Crystal; Case; Functional; Remark; Core-level Ru 3d5/2 binding energy (from the Fermi level, calibrated to one measured line) [eV]; Core-level Ru 3d5/2 binding-energy shift (relative to the substrate's own line) [eV]; Initial-state part of the Ru 3d5/2 shift (relative to the substrate's own line) [eV]; Final-state (screening) part of the Ru 3d5/2 shift (relative to the substrate's own line) [eV]
Ru(0001), with a quarter layer of O in hcp hollows (2×2); "surface Ru atom (bonded to H and 9 Ru; 1.2 Å below the adsorbate-free surface's top heavy atom) beside intact adsorbed butanal, coverage 0.99 per nm²"; r2SCAN ΔSCF on r2SCAN+rVV10 geometries; its lab check passed, but had no case like this; 279.57; -0.43; -0.38; -0.05